Simulation summary

At the HSE06 hybrid DFT level, Nb on Ga's site in wurtzite GaN (P63mc) (charge +1, spin 1/2, about C1 symmetry, nucleus: Ga with 4 N at 1.93 to 1.96 Å, 3.28 Å from the atom with the most spin, the lower in isotropic coupling's size of 2 such) (remark: the isotropic part lacks core polarization) shows an isotropic ⁶⁹Ga hyperfine coupling a of 79.0 MHz and an axial ⁶⁹Ga hyperfine coupling b (A∥ = a + 2b) of 3.67 MHz.